Simulation summary

1. CaSeO3 (calcium selenite) [P2_1, #4]: r2SCAN meta-GGA electron effective mass mn* (density of states) 6.6 mₑ, CB effective density of states at 300 K 4.2e+20 per cm³, energy of the next conduction band above the lowest one 0.00 eV, hole effective mass 4.3 mₑ, hole DOS mass mdh 3.4 mₑ, effective density of states for holes at T = 300 K 1.5e+20 per cm³
2. CsScP2Se2S5 [C2]: r2SCAN+rVV10 electron effective mass mn* (density of states) 1.1 mₑ, CB effective density of states at 300 K 3e+19 per cm³, energy of the next conduction band above the lowest one 0.42 eV, hole effective mass 1.8 mₑ, hole DOS mass mdh 1.5 mₑ, effective density of states for holes at T = 300 K 4.7e+19 per cm³
3. Bi3BS6 [Cmc2_1, #36]: r2SCAN meta-GGA electron effective mass mn* (density of states) 0.64 mₑ, CB effective density of states at 300 K 1.3e+19 per cm³, energy of the next conduction band above the lowest one 0.00 eV, hole effective mass 1.1 mₑ, hole DOS mass mdh 2.7 mₑ, effective density of states for holes at T = 300 K 1.1e+20 per cm³
4. Rb2ZnSe2 [Ibam, #72]: r2SCAN+rVV10 electron effective mass mn* (density of states) 0.25 mₑ, CB effective density of states at 300 K 3.1e+18 per cm³, energy of the next conduction band above the lowest one 1.30 eV, hole effective mass 2.6 mₑ, hole DOS mass mdh 6.6 mₑ, effective density of states for holes at T = 300 K 4.3e+20 per cm³
5. ZnAuF6 [R-3, #148]: r2SCAN meta-GGA electron effective mass mn* (density of states) 5.5 mₑ, CB effective density of states at 300 K 3.2e+20 per cm³, energy distance to the next-lowest conduction band with the same spin orientation 0.23 eV, hole effective mass 3.8 mₑ, hole DOS mass mdh 3.6 mₑ, effective density of states for holes at T = 300 K 1.7e+20 per cm³
6. CsAgTcCl6 [P-31c, #163]: r2SCAN+rVV10 electron effective mass mn* (density of states) 11 mₑ, CB effective density of states at 300 K 9.1e+20 per cm³, energy distance to the next-lowest conduction band with the same spin orientation 0.00 eV, hole DOS mass mdh 23 mₑ, effective density of states for holes at T = 300 K 2.8e+21 per cm³, energy offset ΔE to the next same-spin valence band 0.00 eV
7. C18H10BF2N3 [P-1]: r2SCAN+rVV10 electron effective mass mn* (density of states) 2.9 mₑ, CB effective density of states at 300 K 1.2e+20 per cm³, energy of the next conduction band above the lowest one 0.41 eV, hole effective mass 3.3 mₑ, hole DOS mass mdh 5.6 mₑ, effective density of states for holes at T = 300 K 3.3e+20 per cm³
8. ZnSnWO6 [P-31c, #163]: r2SCAN meta-GGA electron effective mass mn* (density of states) 2.3 mₑ, CB effective density of states at 300 K 9e+19 per cm³, energy of the next conduction band above the lowest one 0.30 eV, hole effective mass 3.0 mₑ, hole DOS mass mdh 12 mₑ, effective density of states for holes at T = 300 K 1.1e+21 per cm³
9. Li2ZnF4 [C2/m]: r2SCAN meta-GGA electron effective mass mn* (density of states) 0.67 mₑ, CB effective density of states at 300 K 1.4e+19 per cm³, energy of the next conduction band above the lowest one 4.45 eV, hole effective mass 4.2 mₑ, hole DOS mass mdh 13 mₑ, effective density of states for holes at T = 300 K 1.2e+21 per cm³
10. YbBr2 (ytterbium(II) bromide) [Pbcn, #60]: r2SCAN+rVV10 electron effective mass mn* (density of states) 0.30 mₑ, CB effective density of states at 300 K 4.1e+18 per cm³, energy of the next conduction band above the lowest one 0.30 eV, hole DOS mass mdh 38 mₑ, effective density of states for holes at T = 300 K 5.9e+21 per cm³, VB1–VB2 splitting 0.00 eV
11. KYb(BH4)4 [C2/c, #15]: r2SCAN meta-GGA electron effective mass mn* (density of states) 27 mₑ, CB effective density of states at 300 K 3.5e+21 per cm³, hole DOS mass mdh 24 mₑ, effective density of states for holes at T = 300 K 3e+21 per cm³, energy offset ΔE to the next same-spin valence band 0.00 eV
12. KH2PO4 (potassium dihydrogen phosphate) [P2/c, #13]: r2SCAN meta-GGA electron effective mass mn* (density of states) 0.53 mₑ, CB effective density of states at 300 K 9.7e+18 per cm³, energy of the next conduction band above the lowest one 2.26 eV, hole effective mass 40 mₑ, hole DOS mass mdh 29 mₑ, effective density of states for holes at T = 300 K 3.9e+21 per cm³
13. RbBeF3 [P2_12_12_1, #19]: r2SCAN meta-GGA electron effective mass mn* (density of states) 0.58 mₑ, CB effective density of states at 300 K 1.1e+19 per cm³, energy of the next conduction band above the lowest one 0.88 eV, hole effective mass 15 mₑ, hole DOS mass mdh 19 mₑ, effective density of states for holes at T = 300 K 2e+21 per cm³
14. Fe2Ti2O7 [C2/m]: r2SCAN+U electron effective mass mn* (density of states) 14 mₑ, CB effective density of states at 300 K 1.3e+21 per cm³, energy distance to the next-lowest conduction band with the same spin orientation 0.00 eV, hole effective mass 1.7 mₑ, hole DOS mass mdh 1.9 mₑ, effective density of states for holes at T = 300 K 6.5e+19 per cm³
15. Cs3Ba2US6 [C2/m, #12]: r2SCAN+rVV10 electron effective mass mn* (density of states) 5.8 mₑ, CB effective density of states at 300 K 3.5e+20 per cm³, energy distance to the next-lowest conduction band with the same spin orientation 0.00 eV, separation between the spin-up and spin-down conduction band minima 0.46 eV, hole DOS mass mdh 19 mₑ, effective density of states for holes at T = 300 K 2e+21 per cm³
16. Mg4CdS5 [P3m1, #156]: r2SCAN meta-GGA electron effective mass mn* (density of states) 0.43 mₑ, CB effective density of states at 300 K 7.1e+18 per cm³, energy of the next conduction band above the lowest one 0.57 eV, hole effective mass 1.2 mₑ, hole DOS mass mdh 1.6 mₑ, effective density of states for holes at T = 300 K 5.3e+19 per cm³
17. Rb4ZnSi2O7 [P-1, #2]: r2SCAN meta-GGA electron effective mass mn* (density of states) 0.52 mₑ, CB effective density of states at 300 K 9.4e+18 per cm³, energy of the next conduction band above the lowest one 1.81 eV, hole effective mass 9.2 mₑ, hole DOS mass mdh 15 mₑ, effective density of states for holes at T = 300 K 1.4e+21 per cm³
18. KPb2CuF8 [P-1, #2]: r2SCAN meta-GGA electron effective mass mn* (density of states) 10 mₑ, CB effective density of states at 300 K 8.3e+20 per cm³, energy of the next conduction band above the lowest one 4.65 eV, hole effective mass 3.3 mₑ, hole DOS mass mdh 3.7 mₑ, effective density of states for holes at T = 300 K 1.8e+20 per cm³
19. NaLi2Bi3S6 [C2/m, #12]: r2SCAN meta-GGA electron effective mass mn* (density of states) 0.55 mₑ, CB effective density of states at 300 K 1e+19 per cm³, energy of the next conduction band above the lowest one 0.49 eV, hole effective mass 1.4 mₑ, hole DOS mass mdh 3.1 mₑ, effective density of states for holes at T = 300 K 1.3e+20 per cm³
20. AgOF [P-1, #2]: r2SCAN meta-GGA electron effective mass mn* (density of states) 2.6 mₑ, CB effective density of states at 300 K 1.1e+20 per cm³, energy distance to the next-lowest conduction band with the same spin orientation 0.39 eV, hole effective mass 1.4 mₑ, hole DOS mass mdh 3.5 mₑ, effective density of states for holes at T = 300 K 1.6e+20 per cm³
21. RbBaAlF6 [P-31c, #163]: r2SCAN meta-GGA electron effective mass mn* (density of states) 0.58 mₑ, CB effective density of states at 300 K 1.1e+19 per cm³, energy of the next conduction band above the lowest one 1.34 eV, hole effective mass 4.6 mₑ, hole DOS mass mdh 7.7 mₑ, effective density of states for holes at T = 300 K 5.4e+20 per cm³
22. MgAl2O4 (magnesium aluminate) [P3m1, #156]: r2SCAN meta-GGA electron effective mass mn* (density of states) 0.42 mₑ, CB effective density of states at 300 K 6.7e+18 per cm³, energy of the next conduction band above the lowest one 1.07 eV, hole effective mass 6.8 mₑ, hole DOS mass mdh 15 mₑ, effective density of states for holes at T = 300 K 1.4e+21 per cm³
23. CsBiMgTe3 [P2_1/m, #11]: r2SCAN+rVV10 electron effective mass mn* (density of states) 0.62 mₑ, CB effective density of states at 300 K 1.2e+19 per cm³, energy of the next conduction band above the lowest one 0.35 eV, hole effective mass 0.74 mₑ, hole DOS mass mdh 2.1 mₑ, effective density of states for holes at T = 300 K 7.7e+19 per cm³
24. CaFe2O4-type BaDy2S4: r2SCAN+rVV10 electron effective mass mn* (density of states) 0.56 mₑ, CB effective density of states at 300 K 1.1e+19 per cm³, energy of the next conduction band above the lowest one 0.30 eV, hole effective mass 0.99 mₑ, hole DOS mass mdh 1.4 mₑ, effective density of states for holes at T = 300 K 4.1e+19 per cm³
25. Rb2PbF6 (rubidium hexafluoroplumbate) [P-3m1, #164]: r2SCAN meta-GGA electron effective mass mn* (density of states) 1.0 mₑ, CB effective density of states at 300 K 2.5e+19 per cm³, hole effective mass 9.9 mₑ, hole DOS mass mdh 24 mₑ, effective density of states for holes at T = 300 K 3e+21 per cm³, VB1–VB2 splitting 0.00 eV
26. LiNbAs2O7 [P1, #1]: r2SCAN meta-GGA electron effective mass mn* (density of states) 5.2 mₑ, CB effective density of states at 300 K 3e+20 per cm³, energy of the next conduction band above the lowest one 0.93 eV, hole effective mass 2.7 mₑ, hole DOS mass mdh 4.6 mₑ, effective density of states for holes at T = 300 K 2.5e+20 per cm³
27. PbPuRuO6 [P-31c, #163]: r2SCAN meta-GGA electron effective mass mn* (density of states) 26 mₑ, CB effective density of states at 300 K 3.3e+21 per cm³, energy distance to the next-lowest conduction band with the same spin orientation 0.00 eV, hole effective mass 4.1 mₑ, hole DOS mass mdh 5.3 mₑ, effective density of states for holes at T = 300 K 3e+20 per cm³
28. SrAu2(SO4)4 [C2/m, #12]: r2SCAN meta-GGA electron effective mass mn* (density of states) 17 mₑ, CB effective density of states at 300 K 1.7e+21 per cm³, energy of the next conduction band above the lowest one 0.07 eV, hole effective mass 10 mₑ, hole DOS mass mdh 13 mₑ, effective density of states for holes at T = 300 K 1.2e+21 per cm³
29. PdSeF6 [R-3, #148]: r2SCAN meta-GGA electron effective mass mn* (density of states) 11 mₑ, CB effective density of states at 300 K 8.8e+20 per cm³, energy distance to the next-lowest conduction band with the same spin orientation 0.02 eV, hole effective mass 1.7 mₑ, hole DOS mass mdh 1.9 mₑ, effective density of states for holes at T = 300 K 6.7e+19 per cm³
30. MgZnZrO4 [Imma, #74]: r2SCAN meta-GGA electron effective mass mn* (density of states) 0.50 mₑ, CB effective density of states at 300 K 8.9e+18 per cm³, energy of the next conduction band above the lowest one 0.68 eV, hole effective mass 2.4 mₑ, hole DOS mass mdh 8.0 mₑ, effective density of states for holes at T = 300 K 5.7e+20 per cm³
31. orthorhombic lithium magnesium nitride: r2SCAN meta-GGA electron effective mass mn* (density of states) 0.56 mₑ, CB effective density of states at 300 K 1.1e+19 per cm³, energy of the next conduction band above the lowest one 0.00 eV, hole effective mass 1.5 mₑ, hole DOS mass mdh 3.0 mₑ, effective density of states for holes at T = 300 K 1.3e+20 per cm³
32. Cs2Pt3NpS6 [Fmmm, #69]: r2SCAN+rVV10 electron effective mass mn* (density of states) 11 mₑ, CB effective density of states at 300 K 8.6e+20 per cm³, energy distance to the next-lowest conduction band with the same spin orientation 0.09 eV, hole effective mass 4.1 mₑ, hole DOS mass mdh 7.4 mₑ, effective density of states for holes at T = 300 K 5.1e+20 per cm³